According to r²SCAN on r²SCAN+rVV10 geometries, a surface Si atom (bonded to 3 Si, and to Al of the adsorbate; level with the adsorbate-free surface's top heavy atom) beside the adsorbed product of the step Si-H* + AlMe2(OiPr) → Si-AlMe(OiPr)* + CH4 on H/Si(100)-(2×1) (1 ML, one H per dimer atom) (adsorption density 0.85 nm⁻²) (remark: the product may have lower forms) has a ground-state q_Bader(Si) of -0.47 e and a Bader charge of Si with the core hole (hole charge included) of -1.57 e.
According to r²SCAN on r²SCAN+rVV10 geometries, a surface Si atom (bonded to 5 N, and to F of the adsorbate; 3.0 Å below the adsorbate-free surface's top heavy atom) beside reacted NF3 (split into N2 (with N from the slab, with no bond to the surface), 2 × F (on Si) and HF (with H from the slab, with no bond to the surface)) on amorphous Si3N4 surface with 4.3 NH2 and 4.3 NH groups per nm² (adsorption density 0.86 nm⁻²) (remark: one small patch, and a learned potential made the glass; the surface is metastable, as it has a lower form; other products may be lower) has a ground-state q_Bader(Si) of 3.14 e and a Bader charge of Si with the core hole (hole charge included) of 3.02 e.
According to DFT-r2SCAN, silicon incorporated on the nitrogen sublattice (Si(N)) in tetragonal Mo2N (I4_1/amd) has a Bader charge on Si of -0.31 e, a magnetic moment on the Si atom of 0.0 μB, a trace of the relaxation volume tensor of 12.8 Å3, a minimum Si-Mo distance of 2.27 Å and a minimum Si-N distance of 2.85 Å.
According to DFT-r2SCAN, the germanium–vacancy complex (Ge(Si)–V(O)) in alpha-quartz SiO2 (P3_221) (charge state 0) has a Bader effective charge of an individual Si atom at a distance of 1.9 Å from the defect center of 2.77 e, a mean Bader charge on 2 O atoms at 2.1 Å from the defect centre of -1.47 e, a Bader effective charge of an individual O atom at a distance of 2.2 Å from the defect center of -1.48 e, a mean Bader charge on 2 O atoms at 2.8 Å from the defect centre of -1.62 e, a Bader effective charge of an individual O atom at a distance of 2.9 Å from the defect center of -1.63 e and a Bader effective charge of an individual Si atom at a distance of 3.3 Å from the defect center of 3.25 e.
At the DFT-r2SCAN level, bismuth incorporated on the silicon sublattice (Bi(Si)) in sinoite (Si2N2O) (charge +1, atom: Si with 1 O at 1.62 Å and 3 N at 1.70 to 1.73 Å, 3.1 Å from the defect) shows a Si Bader charge q (ground state) of 3.13 e and a Δq_Bader(Si) relative to the pristine bulk of 0.00 e.
At the r²SCAN on r²SCAN+rVV10 geometries level, a Si atom (in Cl3Si; bonded to 3 Cl, and to Si of the surface) of reacted SiCl4 (split into Cl3Si (on Ni and Si) and Cl (on Si)) on bare Pnma-NiSi(010) (shortest cell edge along b) (adsorption density 0.89 nm⁻²) (remark: the thin slab distorts; the surface is metastable, as it has a lower form; other products may be lower) shows a ground-state q_Bader(Si) of 1.74 e, a Bader charge of Si with the core hole (hole charge included) of 1.17 e and a Bader electrons gained by the adsorbate upon core-hole creation (overestimates the charge transfer) of 0.80.
According to r²SCAN on r²SCAN+rVV10 geometries, a Si atom (in I3Si; bonded to 3 I, and to Ru of the surface) of reacted SiI4 (split into I3Si (on Ru) and I (on Ru)) on H_fcc/Ru(0001) at θ_H = 1 (adsorption density 0.99 nm⁻²) (remark: other products may be lower) has a ground-state q_Bader(Si) of 1.47 e, a Bader charge of Si with the core hole (hole charge included) of 0.38 e and a Bader electrons gained by the adsorbate upon core-hole creation (overestimates the charge transfer) of 1.07.
At the DFT-r2SCAN level, the phosphorus–vacancy complex (P(Si)–V(C)) in 4H-SiC (P6_3mc) (4H stacking, q = -1, on lattice sites C (4 × Si, d = 1.89 Å) and Si (4 × C, d = 1.89–1.90 Å)) (remark: the vacancy's electrons may be shared out unevenly) shows a Bader effective charge of an individual Si atom at a distance of 2.0 Å from the defect center of 1.85 e, a mean Bader charge on 3 C atoms at 2.4 Å from the defect centre of -2.45 e, a mean Bader charge on 2 Si atoms at 2.4 Å from the defect centre of 1.75 e, a Bader effective charge of an individual Si atom at a distance of 3.0 Å from the defect center of 2.72 e, a mean Bader charge on 3 C atoms at 3.1 Å from the defect centre of -2.65 e and a Bader effective charge of an individual C atom at a distance of 3.2 Å from the defect center of -2.67 e.
According to r²SCAN on r²SCAN+rVV10 geometries, a surface Si atom (bonded to 3 Co and Si, and to Co of the adsorbate; 0.1 Å above the adsorbate-free surface's top heavy atom) beside reacted Co(CO)3(NO) (split into C2CoNO3 (on Co and Si) and CO (on Co)) on pristine CoSi2(111) terminated by a complete Si–Co–Si triple layer (adsorption density 0.91 nm⁻²) (remark: other products may be lower) has a ground-state q_Bader(Si) of 0.58 e and a Bader charge of Si with the core hole (hole charge included) of -0.30 e.
At the r²SCAN on r²SCAN+rVV10 geometries level, a Si atom (in SiH; bonded to H, and to 3 Ir of the surface) of reacted SiH2 (split into SiH (on Ir) and H (on Ir)) on adsorbate-free Ir (111) facet (adsorption density 0.98 nm⁻²) (remark: other products may be lower) shows a ground-state q_Bader(Si) of 1.93 e, a Bader charge of Si with the core hole (hole charge included) of 0.56 e and a Bader electrons gained by the adsorbate upon core-hole creation (overestimates the charge transfer) of 2.03.